First-principles data

MACE-MPA-0 (machine-learned potential) gives Ca2AgZn3 in R-3m (remark: without LO-TO splitting) a highest zone-center phonon frequency of 158 cm⁻¹.

r2SCAN predicts that Cd₄PbS₄Se in R3m, no. 160 has a hole mass (harmonic mean over directions) of 0.966 m_e.